Computed values

trimethylsilylated α-cristobalite SiO₂(101) (2.4 OSiMe3/nm², 2.4 OH/nm²), band of the C-H stretch of CH3 bonded to Si (one mode per cell) at the reacting site after the step O-H* + HfCl4 → O-HfCl3* + HCl, 1.6 nm² cell by r2SCAN+rVV10 (remark: one of several forms of this termination; the product may have lower forms) -> average interatomic distance in the bonds that stretch 1.093 Å, axial component of the bond's Cartesian interatomic force constant 30.3 eV/Å²